DFT results

1. single gas-phase pair of neutral Mn and Ga atoms, positive sign corresponds to δ+ on Ga, lowest electronic state obtained: scalar-relativistic r2SCAN dipole moment at a separation of 0.25 Å 0.99 D, dipole moment at a separation of 0.3 Å -1.93 D, dipole moment at a separation of 0.35 Å -1.89 D, dipole moment at a separation of 0.4 Å -2.58 D, dipole moment at a separation of 0.45 Å -3.17 D, dipole moment at a separation of 0.5 Å -3.71 D
2. single gas-phase pair of neutral Br and Pt atoms, positive sign corresponds to δ+ on Pt, lowest electronic state obtained: scalar-relativistic r2SCAN dipole moment at a separation of 1.4 Å 0.79 D, dipole moment at a separation of 1.5 Å 0.86 D, dipole moment at a separation of 1.6 Å 0.88 D, dipole moment at a separation of 1.8 Å 0.96 D, dipole moment at a separation of 2 Å 1.23 D, dipole moment at a separation of 2.2 Å 1.72 D
3. gaseous MoBr2(CO), name: dibromo(carbonyl)molybdenum: ωB97M-V without VV10//ωB97X-D3(BJ) magnitude of the dipole moment 1.99 D
4. single gas-phase pair of neutral Rb and Te atoms, positive sign corresponds to δ+ on Te, lowest electronic state obtained: scalar-relativistic r2SCAN dipole moment at a separation of 2.2 Å -6.55 D, dipole moment at a separation of 2.4 Å -7.60 D, dipole moment at a separation of 2.6 Å -8.48 D
5. gaseous MoO2(SiH2Cl)Cl: ωB97X-D3(BJ) (remark: a species has a lower, rearranged form) permanent electric dipole moment (μ) 1.44 D
6. gaseous Zr(OMe)4(OMe2): PBE0-D3(BJ) magnitude of the dipole moment 1.69 D, highest occupied molecular orbital (HOMO) energy -7.17 eV, calculated ΔE_HOMO-LUMO 6.92 eV, ZPVE 648.0 kJ/mol, standard molar entropy S°_m(298 K) 649 J/(mol K), calculated harmonic wavenumber of the strongest IR absorption band 1194 cm^-1
7. single gas-phase pair of neutral Te and Pt atoms, positive sign corresponds to δ+ on Pt, lowest electronic state obtained: scalar-relativistic r2SCAN dipole moment at a separation of 0.4 Å -1.20 D, dipole moment at a separation of 0.45 Å 1.91 D, dipole moment at a separation of 0.5 Å 1.68 D, dipole moment at a separation of 0.6 Å -2.12 D, dipole moment at a separation of 0.7 Å -3.35 D, dipole moment at a separation of 0.8 Å -3.69 D
8. single gas-phase pair of neutral As and Cs atoms, positive sign corresponds to δ+ on Cs, lowest electronic state obtained: scalar-relativistic r2SCAN dipole moment at a separation of 0.3 Å -0.97 D, dipole moment at a separation of 0.35 Å 1.16 D, dipole moment at a separation of 0.4 Å -0.03 D, dipole moment at a separation of 0.45 Å -1.83 D, dipole moment at a separation of 0.5 Å -2.31 D, dipole moment at a separation of 0.6 Å 1.06 D
9. gaseous NbCl5(NMe3): PBE0-D3(BJ) magnitude of the dipole moment 4.64 D, highest occupied molecular orbital (HOMO) energy -8.43 eV, calculated ΔE_HOMO-LUMO 4.64 eV, ZPVE 344.6 kJ/mol, standard molar entropy S°_m(298 K) 498 J/(mol K), calculated harmonic wavenumber of the strongest IR absorption band 387 cm^-1
10. single gas-phase pair of neutral Sr and Hf atoms, positive sign corresponds to δ+ on Hf, lowest electronic state obtained: scalar-relativistic r2SCAN dipole moment at a separation of 0.8 Å -1.91 D, dipole moment at a separation of 0.9 Å -1.35 D, dipole moment at a separation of 1 Å -0.33 D, dipole moment at a separation of 1.1 Å -0.48 D, dipole moment at a separation of 1.2 Å -0.50 D, dipole moment at a separation of 1.3 Å -0.57 D
11. gaseous BCl2CH2CHCH2: ωB97X-D3(BJ) permanent electric dipole moment (μ) 1.27 D
12. gaseous In(dmap)2Cl, from the crystal with space group P-1, 2 formula units per primitive cell, hypothetical packing copied from the Ga analogue: rev-vdW-DF2 net dipole moment 2.14 D, mean In–Cl bond distance 2.399 Å, mean In–O bond distance 2.074 Å, mean In–N bond distance 2.368 Å